Compound & Symmetry & Case & Theory & Remark & Isotropic ²⁹Si hyperfine coupling a [MHz] & Axial ²⁹Si hyperfine coupling b (A∥ = a + 2b) [MHz] \\
\hline
diamond cubic silicon & Fd-3m & ($\mathrm{O_{i}}$ + $\mathrm{Pt_{Si}}$) complex, charge -1, spin 1/2, about Cs symmetry, nucleus: Si with 1 Pt at 2.34 Å and 3 Si at 2.34 to 2.36 Å, 2.34 Å from the atom with the most spin, mean of 2 alike & DD-PBE0 on HSE06 geometries & sensitive to the k-mesh; rough, as it's sensitive to the k-mesh; the isotropic part lacks core polarization & -82.8 & -15.3 \\